Computed values

HSE06 hybrid DFT run on orthorhombic Na2SbOF5 in Pmn2_1 finished: calculated energy band gap = 4.73 eV